Formula	Space group	Case	Method	Remark	Result
Al2BP3	P3m1	-1% isotropic strain within the (0001) plane	TASK	-	computed band gap 1.67 eV
MoGaO3	P21/m	-	PBEsol+DMFT	not the ground state	largest lasting moment of a d shell in the paramagnet 2.773 μB; largest instantaneous moment of a d shell 2.934 μB
ordered Ba0.5Sr0.5Au	P4/mmm	-	PET-OMat-S (machine-learned potential)	without LO-TO splitting	highest zone-center phonon 115 cm-1
BSi2P	I-42d	-	HSE	-	computed smallest direct gap 0.969 eV
Zr2CB	P4mm	-	vdW-DF-cx	-	computed band gap 0.00 eV
Cd7Se5Te2	R3m	-	GGA-PBEsol	-	lowest optical phonon at the zone centre (negative if imaginary) 16.96 cm⁻¹; mean lattice thermal conductivity at 300 K 4.024 W/(m K); lattice thermal conductivity across the c axis at 300 K 4.041 W/(m K); mean lattice thermal conductivity at 300 K with a single isotope of each element 4.077 W/(m K)
Sr2Ni2Ru2SiGe3	C2	-	GGA-PBEsol	-	bulk modulus 91 GPa
C11b Zr2Pd	-	-	r²SCAN	-	lowest optical phonon at the zone centre (negative if imaginary) 116.0 cm⁻¹